Cu2MnSnTe2S2 (C2) by DFT-r2SCAN => elastic constant (C11) 86.6 GPa, elastic constant (C12) 48.8 GPa, elastic constant (C13) 39.6 GPa, elastic constant (C22) 74.8 GPa, elastic constant (C23) 50.2 GPa, elastic constant (C33) 87.5 GPa
monoclinic Mo1 S3 Ti1 (P21/m) by DFT-r2SCAN => elastic constant (C44) 73.2 GPa, elastic constant (C55) 59.4 GPa, elastic constant (C66) 61.8 GPa, elastic constant (C15) 1.0 GPa, elastic constant (C25) 9.5 GPa, elastic constant (C35) 27.9 GPa
YAgZrS4 (Imma) by DFT-r2SCAN => elastic constant (C44) 31.0 GPa, elastic constant (C55) 33.1 GPa, elastic constant (C66) 16.8 GPa
triclinic C6H7K2NO9S (P-1) by r²SCAN+rVV10 => elastic constant (C24) -2.2 GPa, elastic constant (C25) -1.3 GPa, elastic constant (C26) 0.4 GPa, elastic constant (C34) -4.9 GPa, elastic constant (C35) -3.2 GPa, elastic constant (C36) 0.2 GPa
monoclinic Pt4 Rh3 Ru1 (C2/m) by DFT-r2SCAN => elastic constant (C44) 109 GPa, elastic constant (C55) 118 GPa, elastic constant (C66) 127 GPa, elastic constant (C15) 4.1 GPa, elastic constant (C25) -29.9 GPa, elastic constant (C35) 25.6 GPa
monoclinic Al1 Pd8 Si2 (C2/m) by DFT-r2SCAN => elastic constant (C46) 0.6 GPa
monoclinic S5 Sn1 Y6 (C2/m) by DFT-r2SCAN => elastic constant (C46) 26.8 GPa
orthorhombic Ba4 O8 Pd1 Ta1 (Cmmm) by DFT-r2SCAN (remark: elastically unstable) => elastic constant (C44) 41.7 GPa, elastic constant (C55) -4.3 GPa, elastic constant (C66) 41.4 GPa
monoclinic Ca1 N1 (C2/m) by DFT-r2SCAN => elastic constant (C11) 94.0 GPa, elastic constant (C12) 18.7 GPa, elastic constant (C13) 36.0 GPa, elastic constant (C22) 127 GPa, elastic constant (C23) 31.0 GPa, elastic constant (C33) 142 GPa
Mn4(PO4)3 (Cc) by r²SCAN+U => elastic constant (C11) 126 GPa, elastic constant (C12) 71.1 GPa, elastic constant (C13) 63.7 GPa, elastic constant (C22) 186 GPa, elastic constant (C23) 110 GPa, elastic constant (C33) 185 GPa
tetragonal In2 La1 Sc1 (P4/mmm) by DFT-r2SCAN => elastic constant (C11) 65.4 GPa, elastic constant (C12) 56.3 GPa, elastic constant (C13) 49.0 GPa, elastic constant (C33) 88.6 GPa, elastic constant (C44) 50.3 GPa, elastic constant (C66) 46.0 GPa
monoclinic Ag3 Cu1 O6 Rh2 (C2/m) by DFT-r2SCAN => elastic constant (C46) -2.0 GPa
Mg8Sn2Bi (C2/m) by DFT-r2SCAN => elastic constant (C11) 55.8 GPa, elastic constant (C12) 17.2 GPa, elastic constant (C13) 31.0 GPa, elastic constant (C22) 80.6 GPa, elastic constant (C23) 24.6 GPa, elastic constant (C33) 58.2 GPa
Ba3B2S6 (C2/c) by r²SCAN+rVV10 => elastic constant (C11) 61.3 GPa, elastic constant (C12) 25.6 GPa, elastic constant (C13) 23.2 GPa, elastic constant (C22) 63.2 GPa, elastic constant (C23) 24.3 GPa, elastic constant (C33) 58.7 GPa
barylite (BaBe2Si2O7) (Pnma) by DFT-r2SCAN => elastic constant (C11) 203 GPa, elastic constant (C12) 56.7 GPa, elastic constant (C13) 47.7 GPa, elastic constant (C22) 163 GPa, elastic constant (C23) 35.2 GPa, elastic constant (C33) 199 GPa
orthorhombic Cu1 La4 Sn8 (Pmm2) by DFT-r2SCAN => elastic constant (C11) 115 GPa, elastic constant (C12) 39.8 GPa, elastic constant (C13) 41.8 GPa, elastic constant (C22) 96.0 GPa, elastic constant (C23) 47.6 GPa, elastic constant (C33) 61.0 GPa
tetragonal Bi1 Li3 O4 (P42/mnm) by DFT-r2SCAN => elastic constant (C11) 120 GPa, elastic constant (C12) 73.3 GPa, elastic constant (C13) 51.0 GPa, elastic constant (C33) 265 GPa, elastic constant (C44) 79.1 GPa, elastic constant (C66) 73.5 GPa
kyanite-type Al2GeO5 (P-1) by DFT-r2SCAN => elastic constant (C45) -5.2 GPa, elastic constant (C46) -6.3 GPa, elastic constant (C56) 24.7 GPa
monoclinic Bi5 Sb1 Y6 (C2/m) by r²SCAN+rVV10 => elastic constant (C44) 52.0 GPa, elastic constant (C55) 51.8 GPa, elastic constant (C66) 38.6 GPa, elastic constant (C15) -18.7 GPa, elastic constant (C25) 18.8 GPa, elastic constant (C35) 0.1 GPa
tetragonal Ga1 Ti2 V1 (P4/mmm) by DFT-r2SCAN => elastic constant (C11) 152 GPa, elastic constant (C12) 118 GPa, elastic constant (C13) 117 GPa, elastic constant (C33) 157 GPa, elastic constant (C44) 75.1 GPa, elastic constant (C66) 89.2 GPa
hexagonal Cu2 In3 La3 Pd1 (P-62m) by DFT-r2SCAN => elastic constant (C11) 97.6 GPa, elastic constant (C12) 42.3 GPa, elastic constant (C13) 69.3 GPa, elastic constant (C33) 90.9 GPa, elastic constant (C44) 42.5 GPa
tetragonal Sc5 Se4 Sn1 (I4/m) by DFT-r2SCAN => elastic constant (C11) 169 GPa, elastic constant (C12) 44.6 GPa, elastic constant (C13) 26.6 GPa, elastic constant (C33) 189 GPa, elastic constant (C44) 32.2 GPa, elastic constant (C66) 49.1 GPa
tetragonal Pt1 Ru2 Zr3 (P4/mmm) by DFT-r2SCAN => elastic constant (C11) 288 GPa, elastic constant (C12) 117 GPa, elastic constant (C13) 156 GPa, elastic constant (C33) 239 GPa, elastic constant (C44) 55.6 GPa, elastic constant (C66) 51.3 GPa
triclinic Co1 Mg1 O8 P2 Sr1 (P-1) by r²SCAN+U => elastic constant (C44) 56.6 GPa, elastic constant (C55) 47.8 GPa, elastic constant (C66) 52.7 GPa, elastic constant (C14) 9.3 GPa, elastic constant (C15) 16.7 GPa, elastic constant (C16) 7.5 GPa
monoclinic Cr2 Te6 Ti1 (C2/m) by r²SCAN+rVV10 => elastic constant (C44) 21.9 GPa, elastic constant (C55) 6.9 GPa, elastic constant (C66) 7.7 GPa, elastic constant (C15) -1.4 GPa, elastic constant (C25) -0.9 GPa, elastic constant (C35) 6.0 GPa
Nb5Pt4Au (P4/mmm) by DFT-r2SCAN => elastic constant (C11) 422 GPa, elastic constant (C12) 94.7 GPa, elastic constant (C13) 177 GPa, elastic constant (C33) 376 GPa, elastic constant (C44) 148 GPa, elastic constant (C66) 52.3 GPa
rhombohedral Ga1 Ru2 Sc4 Zn1 (R-3m) by DFT-r2SCAN => elastic constant (C11) 190 GPa, elastic constant (C12) 89.8 GPa, elastic constant (C13) 79.5 GPa, elastic constant (C33) 199 GPa, elastic constant (C44) 40.7 GPa, elastic constant (C14) -13.3 GPa
orthorhombic Mg5 Rh1 Y1 (Cmcm) by DFT-r2SCAN => elastic constant (C44) 27.7 GPa, elastic constant (C55) 55.4 GPa, elastic constant (C66) 35.4 GPa
monoclinic Ca1 F5 Sb1 (P21/c) by DFT-r2SCAN => elastic constant (C46) 4.1 GPa
monoclinic Nb2 Pd1 S4 Se2 (C2/m) by r²SCAN+rVV10 => elastic constant (C11) 43.2 GPa, elastic constant (C12) 13.1 GPa, elastic constant (C13) 22.9 GPa, elastic constant (C22) 171 GPa, elastic constant (C23) 32.7 GPa, elastic constant (C33) 165 GPa
monoclinic Cu2 Ge1 Mn1 S2 Te2 (C2) by DFT-r2SCAN => elastic constant (C46) 0.5 GPa
monoclinic In2 Y2 Zn1 (C2/m) by DFT-r2SCAN => elastic constant (C11) 127 GPa, elastic constant (C12) 41.5 GPa, elastic constant (C13) 31.2 GPa, elastic constant (C22) 113 GPa, elastic constant (C23) 54.2 GPa, elastic constant (C33) 116 GPa